At the GGA-PBEsol level, Ca3Mg3La4 (space group P2/m) (remark: doubtful: the cell and its end members may not have kept one structure) shows an energy of mixing ΔE_mix (reference states: Ca3La2 and Mg3La2, both in space group R-3m) of -54.13 meV/atom.
At the HSE level, CaMg5La4 (space group P2/m) (remark: doubtful: the cell and its end members may not have kept one structure) shows an energy of mixing ΔE_mix (reference states: Ca3La2 and Mg3La2, both in space group R-3m) of -19.56 meV/atom.